formula & space group & case & theory & mean width of the phonons, as a share of their frequency, at 300 K by the Boltzmann equation in a learned potential [%] & share of the lattice thermal conductivity that is tunnelling between modes at 300 K by the Boltzmann equation in a learned potential [%] & share of the heat-carrying phonons' scattering that is by four-phonon collisions at 300 K by the Boltzmann equation in a learned potential [%] & free path beyond which half of the heat is carried at 300 K by the Boltzmann equation in a learned potential [nm] \\
\hline
NdCrB4 & Pbam & temperature: 300 & Boltzmann equation in PET-OMat, on a structure that the potential relaxed and DFT didn't & 0.60 & 0.82 & 1.3 & 287.2 \\
cubic Mg$_{3}$VO$_{4}$ & Pm-3m & temperature: 300 & Boltzmann equation in PET-OMat, on a structure that the potential relaxed and DFT didn't & 1.05 & 2.04 & 9.6 & 47.0 \\